First-principles data

1. monoclinic HfO2 in P2_1/c, #14, Lu-Lu pair (Lu_Hf–Lu_Hf), net spin 1 μB at charge -1 and 0 μB at charge -2, in a metastable form at charge -1: HISS (remark: one charge is never the lowest (negative U); the pair isn't bound at some charges; such values missed their lab check) vertical optical emission energy, conduction band to defect, charge -1 before capture 3.88 eV